We ran r²SCAN+rVV10//rev-vdW-DF2 on the reaction CHCCHCO* → CHCCH* + CO* on Rh(100) (remark: not checked against measurements) and found that its reaction energy with each species adsorbed separately is -0.70 eV. We ran RPBE//r²SCAN+rVV10 on the reaction OH* + H* → O* + H2(g) (elimination from an adsorbed fragment; the group's H leaves with the other site's H, and its O atom bonds to that site) at two bonded surface atoms (Ga-OH and N-H) on otherwise clean GaN(10-10) (1.32 nm² cell) (remark: not checked against measurements) and found that its energy of reaction to the separated products is 4.15 eV, its reaction energy to the adsorbed products, before desorption is 4.17 eV and its energy cost of desorbing the gaseous product from the surface is -0.02 eV. We ran HSE06-D3(BJ)//r²SCAN+rVV10 on the reaction O-H* + O-Ti(OiPr)3* → (O)2Ti(OiPr)2* + iPrOH (later ligand exchange; following O-H* + Ti(OiPr)4 → O-Ti(OiPr)3* + iPrOH; the grafted Ti is bonded to two O and one OH of the surface) on hydroxylated monoclinic HfO$_2$(001), with 7.6 bridging OH per nm² (1.06 nm² cell) (remark: not checked against measurements) and found that its ΔE$_{rxn}$ (to separated products) is 1.62 eV, its reaction energy to the separated products, at the best site found is 0.97 eV, its reaction energy to the adsorbed products, before desorption is 0.19 eV and its ΔE for desorption of the volatile product is 1.43 eV. When dissociation of surface-bound cyclo[CH(SiI)CHCHCHCH] into cyclo[CH(Si)CHCHCHCH]* and I* on Mo$_5$Si$_3$(110) terminated by Si is calculated with RPBE//rev-vdW-DF2 (remark: not checked against measurements; a bond is so stretched that an adsorbate may be little more than its pieces), the reaction energy with each species adsorbed separately is -0.83 eV. We ran rev-vdW-DF2//r²SCAN+rVV10 on the reaction H* + H* → H2(g) (recombinative desorption) at two neighbouring top atoms (In-H and In-H) on InN(0001) with adsorbed H (H on three top atoms in four, 1.30 nm² cell) (remark: not checked against measurements) and found that its energy of reaction to the separated products is 0.46 eV. We ran rev-vdW-DF2//r²SCAN+rVV10 on the etch step (*Ge)GeH3 + *Ge-H → *Ge + *Ge + GeH4(g) (GeH4 leaving, with a neighbour's H; once the site has reacted with 2 H2) on Ge(100)-(2×1):H with one H per dimer atom (1.28 nm² cell) (remark: not checked against measurements; may include the relief of strain in an etched pit) and found that its reaction energy to the adsorbed products, before desorption is 0.67 eV. When the reaction Si2H6* → 2 SiH3* on Si-terminated NbSi2(10-12) precovered with 6.5 Br per nm² (1.53 nm² cell) is calculated with RPBE//rev-vdW-DF2 (remark: not checked against measurements; the surface itself rearranges; an adsorbed state may be short-lived), the reaction energy with each species adsorbed separately is 0.65 eV. When the etch step (*Si)2SiF2 + Cl(g) → (*Si)SiClF2 + *Si• (Cl• breaking the Si-Si back bond; once the site has reacted with 1 F2) on Si(111) with one F bonded to every outermost Si atom (1.15 nm² cell) is calculated with HSE06-D3(BJ)//r²SCAN+rVV10 with a CCSD(T) cluster correction (remark: not checked against measurements; an adsorbed atom starts beneath the surface; its electronic state is in doubt; without the halogen atom's spin-orbit coupling), the reaction energy from the separated reactants to the product is -2.15 eV. When the reaction Ru(acac)2(CO)2* → Ru(acac)2(CO)* + CO* on Ru/Si-terminated CsCl-type RuSi(110) (acac: acetylacetonate) is calculated with RPBE//rev-vdW-DF2 (remark: this method puts whole depositions too far uphill), the reaction energy with each species adsorbed separately is -1.51 eV. When the Si$_3$H$_8$* → SiH$_3$SiHSiH$_3$* + H* elementary reaction on Si-terminated IrSi ((011) facet, axes b < a < c) with an Si precoverage of 7.6 per nm² (1.57 nm² cell) is calculated with r²SCAN+rVV10//rev-vdW-DF2 (remark: not checked against measurements), the reaction energy with each species adsorbed separately is -1.40 eV. We ran r²SCAN+rVV10//rev-vdW-DF2 on HCOOH* dissociation to CHOH* + O* on (CH$_3$)$_3$CN/Mo(321) with 3.0 (CH$_3$)$_3$CN species/nm² (1.67 nm² cell) (remark: not checked against measurements; the layer rearranges into a lower form than its reference; the layer has a lower arrangement that the search missed; the search may have missed a lower arrangement of the layer) and found that its reaction energy with each species adsorbed separately is -1.22 eV. When the reaction H2 → H* + H* (dissociative adsorption) on bare, siloxane-bridged (0001) surface of α-quartz SiO$_2$ (1.44 nm² cell) is calculated with rev-vdW-DF2//r²SCAN+rVV10 (remark: not checked against measurements; another bond may react more easily; may be largely strain), the reaction energy relative to the separated reactants is 2.39 eV. We ran RPBE//rev-vdW-DF2 on the splitting of surface-bound CH$_4$ into surface-bound CH$_3$ and H on the Al/Co-terminated (110) face of CoAl already carrying 4.4 AlCl adsorbates per square nanometer (0.91 nm² cell) (remark: not checked against measurements; the program warned about an electronic state) and found that its reaction energy with each species adsorbed separately is 0.09 eV. We ran HSE06-D3(BJ)//r²SCAN+rVV10 with a ωB97M-V cluster correction on the reaction B(C2H5)2* → BH(C2H5)* + C2H4(g) (β-hydride elimination; the group's β H atom goes to the B atom that bore the alkyl) at the two atoms of one dimer (Ge-B(C2H5)2 and Ge-H) on otherwise H-covered Si(001)-2×1, with its top layer of Ge (2.36 nm² cell) (remark: not checked against measurements) and found that its ΔE$_{rxn}$ (to separated products) is 1.66 eV. When the surface step CH$_3$N(CH$_2$)CH$_2$* → CH$_3$NCH$_2$* + CH$_2$* on aluminum/copper-terminated θ-CuAl$_2$(101) is calculated with optB88-vdW//rev-vdW-DF2 (remark: not checked against measurements), the reaction energy with each species adsorbed separately is -0.35 eV. We ran r²SCAN+rVV10//rev-vdW-DF2 on the NH$_3$* + O* → NH$_2$* + OH* step on the (0001) surface of Ti$_5$Si$_3$ with mixed Si/Ti termination (remark: not checked against measurements; run without spin, with rev-vdW-DF2's change with spin added; the program warned about an electronic state; an adsorbed atom has sunk below the surface) and found that its reaction energy with each species adsorbed separately is 0.78 eV. When the elementary step SiHBr$_2$* → SiBr$_2$* + H* on Si-terminated MoSi$_2$(10$\bar{1}$1) (hexagonal phase) is calculated with rev-vdW-DF2 (remark: not checked against measurements; the surface itself rearranges; a bond is so stretched that an adsorbate may be little more than its pieces), the reaction energy with each species adsorbed separately is -0.45 eV. We ran RPBE//r²SCAN+rVV10 on the ligand transfer F* + B(CH3)3 → CH3* + BF(CH3)2, which hands CH3 to a top Mg atom (originally bonded to 5 F) on (110) surface of MgF$_2$ (1.58 nm² cell) (remark: not checked against measurements; the product has a lower form) and found that its reaction energy from the separated reactants to the separated products is 2.40 eV and its desorption energy of the gaseous reaction product is 0.25 eV. When the reaction SiCl3F* → SiCl3* + F* on Si/Ti-terminated C54-TiSi2(131) (axes a < b < c) is calculated with rev-vdW-DF2 (remark: not checked against measurements), the reaction energy with each species adsorbed separately is -2.08 eV. We ran rev-vdW-DF2 on the reaction cyclo[CCH2CH2CHCHCHCH2CH]* + O* → cyclo[CCH2CH2CCHCH2CHCH]* + OH* on Ir(100) (remark: not checked against measurements) and found that its reaction energy with each species adsorbed separately is -0.38 eV. When the reaction Si-CH3 + CH3OH → Si-OCH3 + CH4 of one molecule with one Si-CH3 bond in methyl-terminated OSG (SiCOH) with Me/Si ≈ 0.33 (Si$_{30}$C$_{10}$O$_{55}$H$_{30}$ cell) (at one 1.83 Å bond picked for a low product, with the attacked Si bonded to 3 O and 1 C, and the leaving C to 3 H and 1 Si at angles of 110°, 111° and 112° to the bond) is calculated with r²SCAN on r²SCAN+rVV10 geometries (remark: the same calculation in r2SCAN+rVV10 missed its lab check on reaction energies; the glass is a bond-switching model), the ΔE$_{rxn}$ (vs. free molecule + empty glass, by-product removed to the gas phase, negative = favourable) is -1.34 eV. We ran HSE06-D3(BJ)//r²SCAN+rVV10 on the reaction O-H* + Hf(NEtMe)4 → O-Hf(NEtMe)3* + HNEtMe (first ligand exchange) on chlorinated α-Al2O3(0001), with 5.1 terminal Cl and 5.1 bridging OH per nm² (1.37 nm² cell) (remark: not checked against measurements; other bonds change too) and found that its reaction energy from separated reactants to separated products is 0.14 eV, its E(adsorbed products) − E(separated reactants), before desorption is -0.42 eV and its energy cost of desorbing the gaseous product from the surface is 0.56 eV. When the reaction Al(N(CH3)2)3* + Ni(tmeda)Cl2* → Al(N(CH3)2)3Cl* + Ni(tmeda)Cl* on Al-terminated Ni2Al3(10-11) (tmeda: tetramethylethylenediamine) is calculated with optB88-vdW//rev-vdW-DF2 (remark: this method puts whole depositions too far uphill), the reaction energy with each species adsorbed separately is -0.22 eV. When the H$_2$O* + I* → HI* + OH* step on the (110) surface of CoSi$_2$ with mixed Co/Si termination is calculated with optB88-vdW//rev-vdW-DF2 (remark: not checked against measurements), the reaction energy with each species adsorbed separately is 0.40 eV. When SiH$_2$I$_2$* → SiH$_2$I* + I*, Co/Si-terminated CoSi(100), 0.6 iPr-dad nm⁻² precoverage (1.56 nm² cell, iPr-dad: 1,4-diisopropyl-1,4-diazabutadiene) is calculated with RPBE//rev-vdW-DF2 (remark: not checked against measurements; an adsorbed state may be short-lived; it may split as it lands), the reaction energy with each species adsorbed separately is -0.54 eV. When the reaction C6H6* → cyclo[CCHCHCHCHCH]* + H* on Si-terminated tetragonal WSi2(112) precovered with 14.5 Si per nm² (1.24 nm² cell) is calculated with optB88-vdW//rev-vdW-DF2 (remark: not checked against measurements; the layer rearranges into a lower form than its reference; an adsorbed state may be short-lived; the surface itself rearranges; the search may have missed a lower arrangement of the layer), the reaction energy with each species adsorbed separately is -0.73 eV. When the elementary step CH$_2$OH* → CH$_2$* + OH* on the Al-terminated D0₂₃-ZrAl$_3$(110) slab is calculated with optB88-vdW//rev-vdW-DF2 (remark: not checked against measurements), the reaction energy with each species adsorbed separately is -1.92 eV. We ran rev-vdW-DF2 on Mo(NH$_3$)(PF$_3$)$_3$* decomposition to Mo(NH$_2$)(PF$_3$)$_3$* + H* over Mo/N-terminated β-Mo$_2$N(001) (remark: this method puts whole depositions too far uphill) and found that its reaction energy with each species adsorbed separately is -1.31 eV. We ran optB88-vdW//rev-vdW-DF2 on the reaction Zn(iPr-amd)(C2H5)* → Zn(iPr-amd)* + C2H5* on Cu(111) (iPr-amd: N,N'-diisopropylacetamidinate) (remark: this method puts whole depositions too far uphill) and found that its reaction energy with each species adsorbed separately is 0.05 eV. We ran RPBE//rev-vdW-DF2 on CHCHCHCHCH(a) → CHCHCHCHC(a) + H(a) on the Pt(111) facet (remark: not checked against measurements) and found that its reaction energy with each species adsorbed separately is -0.02 eV. We ran RPBE//rev-vdW-DF2 on the reaction CH3O* → CH3* + O* on Al/Cu-terminated η2-CuAl(001) (axes b < c < a) (remark: not checked against measurements) and found that its reaction energy with each species adsorbed separately is -0.90 eV. When the reaction Si-O + HCl → Si-Cl + H-O of one molecule with one Si-O bond in amorphous HfSiO4 (at one 1.65 Å bond picked as typical, with the attacked Si bonded to 4 O, and the leaving O to 1 Si and 2 Hf at angles of 95° and 127° to the bond) is calculated with PBE0-D3(BJ) on r²SCAN+rVV10 geometries (remark: the same calculation in r2SCAN+rVV10 missed its lab check on reaction energies; a learned potential made the glass; other bonds change too; the search is unsure in glasses with a metal; the molecule splits at another bond first), the energy of the product minus that of the free molecule plus the empty glass is 1.02 eV.